Computed values

hydroxylated α-cristobalite SiO2(101) (single silanols, 4.9 OH/nm²), band of the Si-O stretch of OH bonded to Si (mixed with the bend of OH bonded to Si; motion of the slab's own bonds; the lower in wavenumber of 2 such; one mode per cell) at the reacting site after the step O-H* + Hf(MeCp)2Me(OMe) → O-Hf(MeCp)2Me* + MeOH, cell area 1.6 nm² by DFT (PBEsol) (remark: such values missed their lab check in r2SCAN+rVV10; the product may have lower forms) -> ν̃_harm 912 cm^-1